DFT results

crystal, space group, system, theory, remark, result
Si5Ge4Sn, #5, "neutral tin vacancy, 40-atom cell, from the pure elements", GGA-PBEsol, -, formation enthalpy 3.18 eV
Co2NiTe6, #162, "nanosheet, 2 layers", r²SCAN, -, density of states within about 0.2 eV of the Fermi energy 0.380 states/eV per atom
NiCuAl2(11-20) slab, #160, 4.1 Å film, SOGGA, -, density of states within about 0.2 eV of the Fermi energy 0.716 states/eV per atom
ScNi6Ge4, #187, "bismuth replacing germanium (9-fold site), 1 in 12", HISS, "doubtful: the average over energy may be far from the value at the Fermi level itself, and can even change the other way", density of states within about 0.4 eV of the Fermi energy 0.372 states/eV per atom
Co2Ni, I41/amd, "(001) surface, 20.7 Å film", HSE, "doubtful: the run may have ended in a false, metastable or unconverged electronic or spin state", density of states within about 0.2 eV of the Fermi energy 0.279 states/eV per atom; spin polarisation in the vicinity of the Fermi level -14.85 %; maximum local spin moment 2.182 Bohr magnetons
Hf4VC5, -, "slab cut parallel to the (001) plane, about 11 Å thick ({100} on the underlying cubic axes)", rev-vdW-DF2, doubtful, density of states within about 0.2 eV of the Fermi energy 0.281 states/eV per atom
ThIrSi3(100) slab, #107, 6.4 Å film, r2SCAN+D3(BJ)-ATM+SOC, -, surface energy σ 1.61 J/m²
RuGeSi(001) slab, #129, 10.7 Å film, r2SCAN+SOC, doubtful, density of states within about 0.2 eV of the Fermi energy 0.303 states/eV per atom
HfZrGa2, #109, -, GGA-PBEsol, without LO-TO splitting, highest phonon wavenumber at q = 0 (without LO–TO splitting) 258 1/cm
BaFeRhAs2(100) slab, #119, 7.9 Å film, mTASK, -, density of states within about 0.2 eV of the Fermi energy 0.451 states/eV per atom; spin polarisation in the vicinity of the Fermi level 30.35 %; maximum local spin moment 3.226 Bohr magnetons
ScSi2TaO8, I-4m2, -, SevenNet-0+D3(BJ) (machine-learned potential), -, bulk modulus B 221 GPa
kotulskite (PdTe), -, -, r2SCAN+SOC, -, density of states within about 0.4 eV of the Fermi energy 0.496 states/eV per atom
Ca2Mg3Zn, P63/mmc, "(10-10) surface, 10.6 Å film", r²SCAN, -, vacuum work function 3.18 eV
Mg2NiBr6, #12, "nanosheet, 2 layers", HSE03, -, electron effective mass m* 2.10 m_e
AuSnSb2, #122, -, HISS, -, calculated electronic band gap 0.00 eV
Y2CS, #166, "neutral copper in an interstitial position, 28-atom cell, from the pure elements", vdW-DF3-opt2, doubtful: it includes the strain energy of another functional's geometry, formation enthalpy 2.03 eV
HgZn4Se3STe, #6, -, Stillinger-Weber (force field), -, polycrystalline shear wave velocity 2.107 km s⁻¹; θ_D^el 243.7 K
Na2TcI6, #148, -, r2SCAN-L, -, density of states within about 0.4 eV of the Fermi energy 0.855 states/eV per atom
Cu2HgSiSe4, I-42m, "neutral Hg vacancy, 32-atom cell, from the pure elements", GGA-PBEsol, -, formation enthalpy 0.90 eV
MgPtPdAl(110) slab, #216, 8.7 Å film, HISS, -, calculated electronic band gap 0.00 eV
wurtzite ZnO, -, "tellurium replacing oxygen, 1 in 24", r2SCAN+D3(BJ), -, energy of substitution 4.51 eV
YGaI4, #12, -, DFT-LDA, doubtful: it includes the strain energy of another functional's geometry, formation energy from the elements -1.37 eV/atom
NiNb2S6, #12, "neutral niobium vacancy, 27-atom cell", r²SCAN, -, density of states within about 0.4 eV of the Fermi energy 0.267 states/eV per atom
In5GaAsSb5, #156, "tellurium replacing arsenic, 1 in 4", PET-OMat-S+D3(BJ) (machine-learned potential), -, energy of substitution -0.23 eV
Cr12PdRh3, #202, -, PET-OMat-S (machine-learned potential), -, bulk modulus B 203 GPa
BaSrAl4S8, C222, -, GGA-PBEsol, -, atomic volume 23.9 Å^3/atom
Y3PtZn2, P-3m1, "(11-20) surface, 9.8 Å film", r²SCAN, -, surface energy σ 1.10 J/m²
Sc2Co3Pt, R-3m, "neutral Pt-on-Co antisite, 24-atom cell", HSE, -, density of states within about 0.4 eV of the Fermi energy 0.383 states/eV per atom; spin polarisation in the vicinity of the Fermi level -13.58 %; total spin magnetic moment of the cell 13.6 Bohr magnetons; maximum local spin moment 1.876 Bohr magnetons
Al2Ga3N3As2, #5, -, GGA-PBEsol, -, formation energy from the elements -0.48 eV/atom
Y5PdIn4(101) slab, #123, 10.3 Å film, PET-OMAD-S (machine-learned potential), -, surface energy σ 1.15 J/m²
La3AuZn2, #123, -, GGA-PBEsol, -, formation energy from the elements -0.43 eV/atom
PtS2, #61, -, HSE, -, calculated direct band gap 2.303 eV